First-principles data

[LAK on r2SCAN geometries] InGaZnO4 in the amorphous phase, Ga atom (bonded to 4 O; 2.90 Å from the defect) at interstitial H (charge -1; as H on metal; nearest metals Ga at 1.7 Å, Zn at 1.8 Å, Ga at 2.9 Å, Zn at 2.9 Å and Ga at 3.2 Å) (remark: such values missed their lab check; a learned potential made the glass; usually not the lowest form at this charge; the sign means little, as η is near 1): ⁷¹Ga quadrupolar coupling constant C_Q = 14.6 MHz